| compound | symmetry | case | method | substitution energy [eV] |
|---|---|---|---|---|
| Ga8Te5S3 | P3m1 | N substituting for S (site 2 of 3), 1 in 9 | PET-OMat-S+D3(BJ) (machine-learned potential) | 2.54 |